First-principles data

When diamond(100)-(2×1), with one H on each dimer atom, after replacing 4.0 H per nm² by F (lateral cell area of 1.01 nm²) is calculated with r2SCAN+rVV10 (remark: from a provisional projection), the avg. ICOHP (C–C back bonds, intact), before modification, surface C binding 1 added F is -10.07 eV and the mean ICOHP per intact C–C back bond in the modified surface, surface C carrying 1 added F is -10.38 eV.